Calculated properties

Within r2SCAN, a Ni interstitial in monoclinic Al7BN8 (space group Cm) (an ordered alloy) (remark: a lower state may be missing) is found to have a μ_Ni in the PAW sphere at defect charge state q = +2 of 1.18 μ_B, a μ_Ni in the PAW sphere at defect charge state q = +1 of 0.79 μ_B and a μ_Ni in the PAW sphere at defect charge state q = -1 of 0.08 μ_B.